How well do first-principles methods describe LiSmO2 (P21/c)?

Density: calculated: r2SCAN 6.66 g/cm³ | expt.: 6.64 g/cm³ (δ, powder, from unit cell)